First-principles data

With DFT-PBE, we obtain for Sc2ZrIn (P4/mmm) (compare: mixture) a band-gap energy calculated with the Perdew–Burke–Ernzerhof functional of 0.00 eV. With DFT-PBE, we obtain for MgAuIn (F-43m) (compare: mixture) a band-gap energy calculated with the Perdew–Burke–Ernzerhof functional of 0.00 eV.